{"formula": "p(2×2) asymmetric-dimer reconstruction of bare Si(100)", "case": "etch step COF2(g) → COF (on 2 Si) + F (on 1 Si) (COF2 breaking its C-F bond), 1.18 nm² surface cell", "xc": "HSE06-D3(BJ)//r²SCAN+rVV10", "remark": "not checked against measurements", "pre-reaction adsorption energy, negative for a bound state [eV]": -1.38, "E(product) − E(separated reactants) [eV]": -2.85}